DFT results

crystal & symmetry & case & functional & remark & result & observed \\
\hline
trigonal Eu$_2$H$_3$F & P-3m1, No. 164 & - & M06-SX & - & largest spin moment on one atom 6.789 μB & - \\
MnCo & Cmmm & - & MEAM (force field) & not the ground state & volume 11 Å³/atom & - \\
In4BAs3Sb2 & Cm & +2% biaxial strain in the (001) plane & PET-MAD-S 1.6 (machine-learned potential) & - & volume 28 Å³/atom & - \\
triclinic C$_{14}$H$_4$I$_6$N$_4$ & P-1, No. 2 & - & optPBE-vdW & - & calculated smallest direct gap 1.315 eV & - \\
zinc-blende HgSe & - & - & PBEsol & - & bulk modulus 52 GPa & bulk modulus = 48.3 GPa \\
cubic Ni$_3$AgIn$_4$ intermetallic & Im-3m, No. 229 & +1.5% shear strain between [001] and [110] & r2SCAN & - & density of states within about 0.2 eV of the Fermi level 0.363 states/eV per atom; energy relative to the unstrained cell 0.481 meV/atom; shear stress 0.744 GPa & - \\
ε-NbN & P63/mmc & - & HSE06 & - & density of states within about 0.2 eV of the Fermi level 0.407 states/eV per atom & - \\
tetragonal CaCrRh$_2$ intermetallic & P4/mmm, No. 123 & - & WC & - & net moment 0.5 μB/atom & - \\